Computed values

a-InGaZnO4 cooled at a rate of 270 × 10¹² K/s, O atom (bonded to 1 In, 1 Ga and 1 Zn; 3.92 Å from the defect) at an O vacancy holding one H (charge -1; as H on metal; the missing O was bonded to 2 In and 1 Ga; nearest metals Zn at 1.7 Å, In at 2.0 Å, In at 2.5 Å, Zn at 3.0 Å and Ga at 3.5 Å) by LAK on r2SCAN geometries (remark: such values missed their lab check; a learned potential made the glass; it may ionize in a larger cell; metals trap two of the electrons, and in HSE06 such forms are almost never as stable as charge +1) → C_Q(¹⁷O) 3.92 MHz
a-In-Ga-O (cation ratio In:Ga = 1:1), O atom (bonded to 2 In and 1 Ga at 1.88 to 2.19 Å), quenched sample no. 2, free of defects by r2SCAN with semicore states (remark: such values missed their lab check; a learned potential made the glass) → C_Q(¹⁷O) 5.55 MHz
amorphous mixed oxide of indium, gallium and zinc in the atomic proportions 1:3:2, O atom (bonded to 2 Ga and 1 Zn; 3.42 Å from the defect) at interstitial H (charge -1; as a hydroxyl; nearest metals Zn at 2.4 Å, In at 2.7 Å, Ga at 2.7 Å, Zn at 2.7 Å and In at 2.8 Å) by LAK on r2SCAN geometries (remark: such values missed their lab check; a learned potential made the glass; metals trap two of the electrons, and in HSE06 such forms are almost never as stable as charge +1; includes a lasting rearrangement of the glass) → C_Q(¹⁷O) -5.14 MHz
amorphous mixed oxide of indium, gallium and zinc in the atomic proportions 2:1:3, O atom (bonded to 3 In and 1 Ga; 3.97 Å from the defect) at an O vacancy holding one H (charge +1; as H on metal; the missing O was bonded to 2 In and 1 Zn; nearest metals Zn at 1.8 Å, In at 2.0 Å, In at 2.3 Å, In at 3.3 Å and Zn at 3.5 Å) by HSE06 on r2SCAN geometries (remark: such values missed their lab check; a learned potential made the glass) → C_Q(¹⁷O) 2.84 MHz
a-In2O3, O atom (bonded to 4 In at 2.12 to 2.25 Å), quenched sample no. 1, free of defects by r2SCAN with semicore states (remark: such values missed their lab check; a learned potential made the glass) → C_Q(¹⁷O) -2.44 MHz
amorphous In-Ga-Zn oxide (In:Ga:Zn = 4:1:1), O atom (bonded to 2 In and 2 Zn at 1.93 to 2.37 Å), defect-free, quenched sample 1 by DFT-r2SCAN (remark: such values missed their lab check; a learned potential made the glass) → C_Q(¹⁷O) -1.54 MHz, ηQ 0.46
amorphous Ga-Zn oxide (Ga:Zn = 1:2), O atom (bonded to 1 Ga and 3 Zn; 3.90 Å from the defect) at interstitial H (charge +1; as a hydroxyl; nearest metals Ga at 2.4 Å, Zn at 2.5 Å, Zn at 2.5 Å, Zn at 2.6 Å and Zn at 2.8 Å) by HSE06 on r2SCAN geometries (remark: such values missed their lab check; a learned potential made the glass; includes a lasting rearrangement of the glass; the sign means little, as η is near 1) → C_Q(¹⁷O) 3.56 MHz
amorphous In-Ga-Zn oxide (In:Ga:Zn = 2:2:1), O atom (bonded to 1 In, 1 Ga and 1 Zn; 3.87 Å from the defect) at interstitial H (charge +1; as a hydroxyl; nearest metals Zn at 2.4 Å, Zn at 2.4 Å, In at 2.7 Å, In at 3.4 Å and Ga at 3.5 Å) by DFT-r2SCAN (remark: such values missed their lab check; a learned potential made the glass) → C_Q(¹⁷O) 5.79 MHz, ηQ 0.42
amorphous mixed oxide of indium, gallium and zinc in the atomic proportions 1:1:2, O atom (bonded to 2 In and 1 Ga; to 2 In, 1 Ga and 1 Zn without the defect; 3.10 Å from the defect) at an O vacancy holding two H (charge +2; as one H on metal and a hydroxyl; the missing O was bonded to 1 In and 3 Zn; nearest metals Zn at 2.0 Å, Zn at 2.0 Å, In at 2.1 Å, Zn at 2.4 Å and Zn at 3.6 Å) by DFT-r2SCAN (remark: such values missed their lab check; a learned potential made the glass) → C_Q(¹⁷O) 5.20 MHz, ηQ 0.41
amorphous mixed oxide of indium, gallium and zinc in the atomic proportions 5:1:6, O atom (bonded to 2 In and 1 Zn; to 3 In and 1 Zn without the defect; 2.76 Å from the defect) at an O vacancy holding one H (charge -1; as H on metal; the missing O was bonded to 1 In, 1 Ga and 1 Zn; nearest metals In at 1.7 Å, In at 2.0 Å, In at 2.3 Å, Zn at 2.3 Å and Zn at 3.7 Å) by HSE06 on r2SCAN geometries (remark: such values missed their lab check; a learned potential made the glass; the structure isn't a minimum in HSE06; metals trap two of the electrons, and in HSE06 such forms are almost never as stable as charge +1) → C_Q(¹⁷O) 4.69 MHz
amorphous In-Zn oxide (In:Zn = 5:1), O atom (bonded to 3 In and 1 Zn; 2.73 Å from the defect) at interstitial H (charge +1; as a hydroxyl; nearest metals In at 2.6 Å, In at 2.7 Å, In at 2.9 Å, In at 3.0 Å and In at 3.2 Å) by HSE06 on r2SCAN geometries (remark: such values missed their lab check; a learned potential made the glass) → C_Q(¹⁷O) -2.86 MHz
a-Ga2O3, O atom (bonded to 4 Ga; 3.06 Å from the defect) at an O vacancy (charge 0; the missing O was bonded to 3 Ga; nearest metals Ga at 1.5 Å, Ga at 1.6 Å, Ga at 2.5 Å, Ga at 3.3 Å and Ga at 3.3 Å) by LAK on r2SCAN geometries (remark: such values missed their lab check; a learned potential made the glass) → C_Q(¹⁷O) -2.78 MHz
amorphous mixed oxide of indium, gallium and zinc in the atomic proportions 2:1:1, O atom (bonded to 2 In and 2 Zn; 3.06 Å from the defect) at interstitial H (charge -1; as H on metal; nearest metals Ga at 1.6 Å, Zn at 2.4 Å, In at 2.7 Å, In at 3.3 Å and In at 3.3 Å) by DFT-r2SCAN (remark: such values missed their lab check; a learned potential made the glass; usually not the lowest form at this charge) → C_Q(¹⁷O) 2.46 MHz, ηQ 0.30
amorphous mixed oxide of indium, gallium and zinc in the atomic proportions 1:3:6, O atom (neighbours Zn at 1.82 Å (which has 4 O), Zn at 1.89 Å (4 O), Zn at 1.91 Å (4 O); 2.63 Å from the defect) at an O vacancy (charge +2; the missing O was bonded to 1 Ga and 2 Zn; nearest metals Zn at 1.9 Å, Ga at 2.4 Å, Zn at 2.5 Å, Ga at 2.8 Å and Zn at 3.6 Å) by LAK on r2SCAN geometries (remark: such values missed their lab check; a learned potential made the glass) → C_Q(¹⁷O) 4.39 MHz, ηQ 0.13
a-In-Ga-O (cation ratio In:Ga = 2:1), O atom (bonded to 2 In and 1 Ga; 2.76 Å from the defect) at an O vacancy (charge 0; the missing O was bonded to 2 In and 1 Ga; nearest metals In at 1.5 Å, In at 1.8 Å, Ga at 1.9 Å, Ga at 3.5 Å and In at 3.6 Å) by LAK on r2SCAN geometries (remark: such values missed their lab check; a learned potential made the glass) → C_Q(¹⁷O) 3.80 MHz
a-In-Zn-O (cation ratio In:Zn = 1:5), O atom (bonded to 4 Zn; 2.95 Å from the defect) at interstitial H (charge +1; as a hydroxyl; nearest metals Zn at 2.3 Å, Zn at 2.4 Å, Zn at 2.4 Å, Zn at 2.5 Å and Zn at 2.9 Å) by LAK on r2SCAN geometries (remark: such values missed their lab check; a learned potential made the glass; includes a lasting rearrangement of the glass) → C_Q(¹⁷O) 2.43 MHz
amorphous mixed oxide of indium, gallium and zinc in the atomic proportions 2:1:2, O atom (bonded to 2 Ga and 1 Zn; 3.65 Å from the defect) at an O vacancy holding one H (charge +1; as H on metal; the missing O was bonded to 1 In, 1 Ga and 1 Zn; nearest metals Ga at 1.8 Å, Zn at 1.9 Å, In at 2.2 Å, In at 3.5 Å and Ga at 3.5 Å) by LAK on r2SCAN geometries (remark: such values missed their lab check; a learned potential made the glass) → C_Q(¹⁷O) 4.13 MHz
amorphous Ga-Zn oxide (Ga:Zn = 5:1), O atom (bonded to 2 Ga and 1 Zn at 1.85 to 2.04 Å), defect-free, quenched sample 1 by r2SCAN with semicore states (remark: such values missed their lab check; a learned potential made the glass) → C_Q(¹⁷O) 5.10 MHz
amorphous mixed oxide of indium, gallium and zinc in the atomic proportions 1:1:4, O atom (bonded to 2 In and 1 Zn; 3.35 Å from the defect) at interstitial H (charge +1; as a hydroxyl; nearest metals Ga at 2.4 Å, Zn at 2.6 Å, In at 2.6 Å, Ga at 3.1 Å and Ga at 3.5 Å) by DFT-r2SCAN (remark: such values missed their lab check; a learned potential made the glass) → C_Q(¹⁷O) 6.01 MHz, ηQ 0.57
amorphous In-Ga oxide (In:Ga = 3:1), O atom (neighbours Ga at 1.86 Å (which has 4 O), In at 2.11 Å (5 O), In at 2.12 Å (6 O); 3.4 Å from the defect) at an O vacancy holding one H (charge -1; as H on metal; the missing O was bonded to 3 In and 1 Ga; nearest metals Ga at 1.6 Å, In at 2.3 Å, In at 2.6 Å, In at 3.0 Å and In at 3.6 Å) by DFT-r2SCAN (remark: such values missed their lab check; a learned potential made the glass; it may ionize in a larger cell; metals trap two of the electrons, and in HSE06 such forms are almost never as stable as charge +1) → C_Q(¹⁷O) 4.59 MHz, ηQ 0.38
amorphous In-Ga oxide (In:Ga = 1:5), O atom (bonded to 3 Ga at 1.88 to 1.91 Å), defect-free, quenched sample 2 by LAK on r2SCAN geometries (remark: such values missed their lab check; a learned potential made the glass) → C_Q(¹⁷O) 6.04 MHz
a-In-Zn-O (cation ratio In:Zn = 1:3), O atom (bonded to 4 Zn at 1.91 to 2.00 Å), quenched sample no. 1, free of defects by r2SCAN with semicore states (remark: such values missed their lab check; a learned potential made the glass) → C_Q(¹⁷O) 1.86 MHz
a-In-Ga-O (cation ratio In:Ga = 1:2), O atom (bonded to 3 Ga; 1.76 Å from the defect) at interstitial H (charge -1; as a hydroxyl; nearest metals Ga at 2.5 Å, In at 2.6 Å, Ga at 2.7 Å, In at 2.7 Å and In at 3.5 Å) by LAK on r2SCAN geometries (remark: such values missed their lab check; a learned potential made the glass; metals trap two of the electrons, and in HSE06 such forms are almost never as stable as charge +1; includes a lasting rearrangement of the glass) → C_Q(¹⁷O) -3.74 MHz
amorphous In-Ga-Zn oxide (In:Ga:Zn = 1:4:1), O atom (bonded to 2 Ga and 1 Zn; 3.04 Å from the defect) at an O vacancy holding two H (charge 0; as two H on metals; the missing O was bonded to 3 Ga; nearest metals Ga at 1.8 Å, Ga at 2.0 Å, Ga at 2.4 Å, Ga at 2.8 Å and Zn at 3.2 Å) by DFT-r2SCAN (remark: such values missed their lab check; a learned potential made the glass) → C_Q(¹⁷O) 5.15 MHz, ηQ 0.70